Calculations on Ga5Ti4Zn (space group P4/m, No. 83) with DFT (r2SCAN) yield a compression modulus of 121 GPa. Calculations on Mg2ScSbO6 (space group R3) with DFT (r2SCAN) yield a compression modulus of 172 GPa. With DFT (r2SCAN), we obtain for CeCoSi3 (space group I4mm) a compression modulus of 119 GPa. With r2SCAN+rVV10, we obtain for SrLaNiRuO6 (space group Pc) a compression modulus of 169 GPa. Calculations on TiTaTe4 (space group P-3m1) with r2SCAN+rVV10 yield a compression modulus of 33 GPa. Calculations on dibarium titanate (space group I4/mmm, No. 139) with DFT (r2SCAN) yield a compression modulus of 114 GPa. Calculations on LaSiTe3 (space group R-3, No. 148) with r2SCAN+rVV10 yield a compression modulus of 21 GPa. With DFT (r2SCAN), we obtain for Cu3MoSe4 (space group P-43m, No. 215) a compression modulus of 35 GPa. With r2SCAN+rVV10, we obtain for Sc4SbTe3 (space group I4/mmm) a compression modulus of 70 GPa. With DFT (r2SCAN), we obtain for GeP4SnZn2 (space group I-4, No. 82) a compression modulus of 79 GPa. Calculations on PdYZn (space group Pnma, No. 62) (no spin) with DFT (r2SCAN) yield a compression modulus of 97 GPa. With r2SCAN+U, we obtain for Mn2O5Y (space group Pbam, No. 55) a compression modulus of 175 GPa.